Calculations on VWS4 (space group Amm2) (on the lattice of NbWS4) with HSE06+D3(BJ) (remark: doubtful) yield a lowest zone-center optical phonon frequency (negative if imaginary) of 40.41 1/cm. With DFT (r2SCAN), we obtain for Cd2OS (space group P3m1, no. 156) a lowest zone-center optical phonon frequency (negative if imaginary) of 42.12 1/cm. Calculations on 1T-HfSe2 (space group P-3m1, no. 164) (+1.5% shear, axes [1-100] and [0001]) with HSE06+D3 yield a lowest zone-center optical phonon frequency (negative if imaginary) of 104.9 1/cm. With DFT (r2SCAN), we obtain for Ni2PbO4 (space group Fd-3m) a lowest zone-center optical phonon frequency (negative if imaginary) of 103.4 1/cm. With PET-OMAD-S+D3(BJ) (machine-learned potential), we obtain for Hf2SSe5Sn (space group P3m1, no. 156) (+0.8% [11-20] uniaxial strain) a lowest zone-center optical phonon frequency (negative if imaginary) of 25.30 1/cm. Calculations on Bi2SrZn2 (space group P-3m1, no. 164) with DFT (r2SCAN) yield a lowest zone-center optical phonon frequency (negative if imaginary) of 29.80 1/cm. Calculations on CGeSn4 (space group Cm, no. 8) with DFT (r2SCAN) yield a lowest zone-center optical phonon frequency (negative if imaginary) of 39.70 1/cm. With MACE-MPA-0 (machine-learned potential), we obtain for Bi2EuNa3S6 (space group C2/m, no. 12) a lowest zone-center optical phonon frequency (negative if imaginary) of 40.83 1/cm. With DFT (r2SCAN), we obtain for OZn (space group R3m, no. 160) a lowest zone-center optical phonon frequency (negative if imaginary) of 57.70 1/cm. With DFT (PBEsol), we obtain for ZnSnP2 (space group P-4m2) a lowest zone-center optical phonon frequency (negative if imaginary) of 79.65 1/cm. With PET-MAD-S 1.6 (machine-learned potential), we obtain for Ba2Li (space group I4/mcm, no. 140) a lowest zone-center optical phonon frequency (negative if imaginary) of 15.32 1/cm. Calculations on Ag2CsRbSe2 (space group P4mm, no. 99) with r2SCAN+D3(BJ) yield a lowest zone-center optical phonon frequency (negative if imaginary) of 32.13 1/cm. With PET-OMat-S (machine-learned potential), we obtain for stannite Cu2MnS4Sn (space group I-42m, no. 121) (under biaxial strain of +1.5% in the (110) plane) a lowest zone-center optical phonon frequency (negative if imaginary) of 72.29 1/cm. With rVV10, we obtain for SnTe2 (space group R-3m, no. 166) a lowest zone-center optical phonon frequency (negative if imaginary) of 60.26 1/cm. Calculations on BiHf2NaO6 (space group Imm2, no. 44) (uniaxial [001] strain of +2%, laterally clamped) with HISS+SOC yield a lowest zone-center optical phonon frequency (negative if imaginary) of 52.31 1/cm. With DFT (r2SCAN), we obtain for CMn2 (space group Pnnm, no. 58) a lowest zone-center optical phonon frequency (negative if imaginary) of 66.25 1/cm. Calculations on Ca2CdWO6 (space group I4/m) (at 6 GPa) with DFT (r2SCAN) yield a lowest zone-center optical phonon frequency (negative if imaginary) of -179.6 1/cm, a direction-averaged optical dielectric constant of 4.452, a n_∞ (orientational average) of 2.110 and a refractive index difference n_e − n_o of 0.007. With DFT (PBEsol), we obtain for NaOsF6 (space group R-3m) a lowest zone-center optical phonon frequency (negative if imaginary) of -70.16 1/cm. Calculations on Al2LaMg6 (space group P4/mmm, no. 123) with DFT (PBEsol) yield a lowest zone-center optical phonon frequency (negative if imaginary) of 93.79 1/cm. Calculations on Cd4SSeTe2 (space group P-42m) (+2.25% shear strain between [001] and [100]) with hybrid DFT (HSE06) yield a lowest zone-center optical phonon frequency (negative if imaginary) of 43.08 1/cm. Calculations on CdHgMn2S3Se (space group Pm, no. 6) with DFT (PBEsol) (remark: not the ground state) yield a lowest zone-center optical phonon frequency (negative if imaginary) of 25.52 1/cm. With PET-OMAD-S (machine-learned potential), we obtain for TiAu4 (space group I4/m) (+2.4% biaxial strain in the (110) plane) a lowest zone-center optical phonon frequency (negative if imaginary) of 70.10 1/cm. Calculations on CHfNbSn (space group P63mc, no. 186) with MACE-MPA-0 (machine-learned potential) yield a lowest zone-center optical phonon frequency (negative if imaginary) of 58.77 1/cm. With PET-OMat-S (machine-learned potential), we obtain for Ge2Sn3 (space group Imm2, no. 44) (under an applied pressure of 1 GPa) a lowest zone-center optical phonon frequency (negative if imaginary) of 35.45 1/cm.